First-principles data

HSE06 on r2SCAN geometries run on isolated Al atom dissolved in compacted a-SiO2, +1 charge state, average over supercells (remark: not checked against measurements; the glass is a bond-switching model) finished: migration barrier over 10 Å from the lowest-energy site = 2.57 eV
r2SCAN-D4//ωB97X-D3(BJ) run on electron-impact cracking of MoOFCl gas to MoOF⁺ + Cl + 2e⁻ (remark: not checked against measurements) finished: 0 K thermochemical threshold energy = 13.01 eV
B3LYP-D4/C-PCM with no outer waters run on dication [Cu(NH3)6]²⁺ in water, octahedral structure, 2S + 1 = 2 finished: highest vibrational wavenumber in the harmonic approximation = 3576 cm^-1
RPBE run on Al at the Cu Σ11 (113) symmetric tilt GB with [1-10] tilt axis (fcc), A = 0.85 nm² per solute (remark: the same calculation in r2SCAN missed its lab check) finished: energy change on moving the solute from a substitutional site in bulk Cu to the most stable segregation site = -0.06 eV